Ca₂Bi₁₀O₁₇ (calcium bismuth oxide) (space group P1, No. 1) was studied in hybrid DFT (HSE06), where its calculated minimum direct band gap equals 3.51 eV. Within PBE0, Na₂Er(CO₃)(PO₄) (space group P2₁/m, No. 11) (remark: 4f levels left out) is found to have a calculated minimum direct band gap of 7.16 eV and a calculated E_gap with SO coupling of 7.15 eV. CuIn₃P₂S₂ (space group P-4m2, No. 115) was studied in hybrid DFT (HSE06), where its calculated minimum direct band gap equals 1.02 eV. When La3CuGeSe7 (P63) is measured, the band gap is 2.0 eV (hexagonal, approximate value). Within hybrid DFT (HSE06), La3CuGeSe7 (space group P63) is found to have a calculated minimum direct band gap of 2.22 eV. rubidium tantalate (RbTaO₃) (space group R3m, No. 160) was studied in hybrid DFT (HSE06), where its calculated minimum direct band gap equals 4.41 eV. GeSiO4 (space group I-4) was studied in hybrid DFT (HSE06), where its calculated minimum direct band gap equals 6.87 eV and its calculated E_gap with SO coupling equals 6.80 eV. Ag₂HgSiSe₂S₂ (space group P1, No. 1) was studied in hybrid DFT (HSE06), where its calculated minimum direct band gap equals 2.03 eV. Within hybrid DFT (HSE06), Ag₃SbS₄ (space group Pmn2₁, No. 31) is found to have a calculated minimum direct band gap of 1.18 eV. Within hybrid DFT (HSE06), KNa₂ErI₆ (potassium sodium erbium iodide) (space group C2, No. 5) (remark: 4f levels left out) is found to have a calculated minimum direct band gap of 4.50 eV and a calculated E_gap with SO coupling of 4.06 eV. K₂Sb₄S₇ (space group C2/c, No. 15) was studied in hybrid DFT (HSE06), where its calculated minimum direct band gap equals 2.31 eV and its calculated E_gap with SO coupling equals 2.06 eV. Ag₂CdGeSe₄ (space group Pc, No. 7) was studied in hybrid DFT (HSE06), where its calculated minimum direct band gap equals 1.27 eV and its calculated E_gap with SO coupling equals 1.17 eV. Mg₃SeS₂ (space group P-3m1, No. 164) was studied in hybrid DFT (HSE06), where its calculated minimum direct band gap equals 3.83 eV. V₂O₃F (space group Cmcm, No. 63) was studied in r2SCAN+U, where its calculated minimum direct band gap equals 0.71 eV. KCuSe (potassium copper selenide) (space group P6₃/mmc, No. 194) was studied in hybrid DFT (HSE06), where its calculated minimum direct band gap equals 1.42 eV. ordered NaIn₀.₅Al₀.₅Te₂ (space group I-42m, No. 121) was studied in hybrid DFT (HSE06), where its calculated minimum direct band gap equals 1.77 eV, its volumetric mass density equals 4.77 g/cm3 and its energy relative to competing phases equals 18 meV atom⁻¹. Within hybrid DFT (HSE06), Ba₃NbO₆ (barium niobium oxide) (space group P1, No. 1) is found to have a calculated minimum direct band gap of 2.45 eV.